Computed values

- Cd2SeS [P3m1]: r²SCAN+rVV10 formation enthalpy -0.75 eV per atom
- lanthanum tantalum oxynitride [Fmmm], (0 1 0) slab: r²SCAN surface energy γ 1.53 J/m^2
- ScTa3C4 [Cmmm]: r²SCAN density 11.67 g/cm3, energy relative to competing phases -1 meV/atom, E_coh 8.07 eV per atom, total density of states (TDOS) at E_F 0.27 per eV per atom
- Cu2SiS3 [Cmc2_1]: r²SCAN+rVV10 shear modulus μ 40 GPa, Young's modulus E 104 GPa
- HfCo2Si2 [I4/mmm]: r²SCAN density 8.96 g/cm3, energy relative to competing phases -11 meV/atom, E_coh 5.72 eV per atom, total density of states (TDOS) at E_F 0.40 per eV per atom
- TbScS3 [Pnma]: r²SCAN density 4.67 g/cm3, energy relative to competing phases 0 meV/atom
- MgPt3 [Pm-3m], neutral Pt vacancy: r²SCAN with the RPA's correction RPA-corrected E_f(V_Pt) 1.90 eV
- PdSi15C16 [Cm]: r²SCAN largest site-resolved magnetic moment 0.40 μ_B, magnetisation μ_0M 0.00 T, energy gain of the FM state over the most stable alternative spin configuration -17 meV per magnetic atom
- V5Si2B [I4/mcm]: r²SCAN shear modulus μ 133 GPa, Young's modulus E 331 GPa
- CaAs2O6 [P-31m], neutral missing O atom, O-rich regime: r²SCAN formation energy E_f 4.18 eV
- ScV2Al20 [Fd-3m]: r²SCAN shear modulus μ 62 GPa, Young's modulus E 154 GPa
- 3R-YCuO2: r²SCAN density 5.00 g/cm3, energy relative to competing phases 21 meV/atom, E_coh 6.02 eV per atom